rhombohedral perovskite LaAlO3, manganese interstitial, in the lowest form on its migration path / r2SCAN meta-GGA (remark: rough, as the host's stress is far from linear; a rival form or path lies close; the supercell may bias an open shell's anisotropy; not checked against measurements) / P_min (q = 0), lowest principal value of the elastic dipole tensor P_ij (P > 0 for expansion): 12.0 eV / intermediate eigenvalue of the elastic dipole tensor in charge state 0 (positive for lattice expansion): 15.2 eV / maximum eigenvalue of the elastic dipole tensor P_ij for q = 0 (positive = expansive): 22.2 eV
F-terminated Ge(100)-(2×1) (one F per dimer atom), etch step (*Ge)GeF3 + HCl(g) → *GeH + GeClF3(g) (HCl breaking the last Ge-Ge back bond; once the site has reacted with 2 F2), 1.28 nm² cell / rev-vdW-DF2//r²SCAN+rVV10 (remark: r2SCAN+rVV10 missed its lab check on barriers; may include the relief of strain in an etched pit; other bonds change too) / reverse barrier height measured from the adsorbed product state: 0.58 eV
clean Si0.25Ge0.75(001)-2×1, band of the antisymmetric Si-H stretch of SiH3 bonded to Si (one mode per cell) at the reacting site after the step SiH4(g) → SiH3* + H* (at the two atoms of one dimer (bare Si and bare Si)), 2.5 nm² cell / rev-vdW-DF2 (remark: not checked against measurements; the product may have lower forms) / absolute IR intensity A per cell (E-field perpendicular to the surface): 0.4 km/mol
gaseous Co(CF3)(CO)4⁻, doublet, anion of: tetracarbonyl(trifluoromethyl)cobalt / ωB97X-D3(BJ) / shortest distance from the central cobalt atom to a ligand carbon atom: 1.785 angstrom / largest Co–C separation between centre and ligand: 2.060 angstrom / C-Co-C bond angle (min.): 88 deg / largest ∠C–Co–C: 177 deg
P4̅m2 InAlP2 with Se at 1.4×10²¹ cm⁻³ on 6.25% of P sites, ordered alloy, periodic array of neutral dopants, at the undoped r2SCAN lattice, no spin-orbit coupling / HSE06 on r²SCAN geometries (remark: not checked against measurements) / Fermi energy measured from the bottom of the conduction band for rigid filling of the undoped host bands with as many electrons: 0.415 eV / density of states at E_F with the host bands unperturbed and E_F shifted to give the same electron concentration: 6.9e+21 per eV per cm³
amorphous Al2O3 with 7.2 OH groups per square nanometer, reaction O-H* + AlMe3 → O-AlMe2* + CH4 (first ligand exchange), 1.11 nm² cell / transition-state theory on rev-vdW-DF2//r²SCAN+rVV10 (remark: r2SCAN+rVV10 missed its lab check on barriers; one patch of a glass that a learned potential made) / log10 of the rate constant in s⁻¹ from the adsorbed state at 100 °C: 9.8 / log10 of the rate constant in s⁻¹ from the adsorbed state at 200 °C: 10.4 / log10 of the rate constant in s⁻¹ from the adsorbed state at 300 °C: 10.8 / log10 of the rate constant in s⁻¹ from the adsorbed state at 400 °C: 11.1
breakdown of CHCCHCCO already adsorbed on rhodium (100) into CHCCHC* and CO* / rev-vdW-DF2 (remark: this method missed its lab check) / activation energy from the adsorbed reactant: 0.52 eV / energy of the activated complex relative to the reactant in the gas phase: -5.35 eV
a shorted capacitor of polar (Pca21) Hf0.5Zr0.5O2 (111) between Pt(111) electrodes, 6 cation planes thick, ordered alloy, fcc Pt strained to fit the film, abrupt single-domain model, polarization counted from cubic fluorite, with 1/2 O added and 1/2 H added for each outermost cation at its top interface, polarized toward the top interface / PBEsol on r²SCAN+rVV10 geometries (remark: not checked against measurements; an electrode reconstructed; an electrode reconstructed in the reference capacitor; includes any change in the interface's reconstruction) / interface hydroxylation energy vs. O2 and H2 at 0 K, without corrections: -2.26 eV per OH added
pristine Ru(0001) slab, band of the C-H stretch of CH3 bonded to Ru and Si (the higher in wavenumber of 2 such; 2 modes per cell) at the reacting site after the step SiHMe3 → SiMe3* + H*, 1.0 nm² cell / r²SCAN+rVV10 (remark: the product may have lower forms) / average length of the stretching bonds: 1.095 angstrom / longitudinal Cartesian force constant between the bonded atoms: 30.2 eV/Å²
one added water molecule (whole or as two hydroxyls) in amorphous In-Ga-Zn oxide (In:Ga:Zn = 1:4:1), mean over sites beside voids, Fermi level at the conduction band minimum, against water vapour / HISS (remark: a learned potential made the glass; not checked against measurements, and a related check on crystals missed; without dispersion) / defect formation energy in charge state 0, two-hydroxyl configuration: -0.58 eV / formation energy in the 0 charge state, molecule kept whole: -0.24 eV
HfN (#225), vacancy-mediated migration of niobium, on Hf's site, paired with a vacancy of Hf / r2SCAN meta-GGA (remark: this method missed its lab check) / extrinsic diffusion activation energy (fixed vacancy concentration): 4.53 eV
WC (#187), WC-type structure, in shear on (0001) along [2-1-10], other stresses relaxed / DFT (PBEsol) (remark: the same calculation in r2SCAN missed its lab check; in r2SCAN an instability sets in before the peak) / ideal shear strength (first maximum of the true stress): 46.1 GPa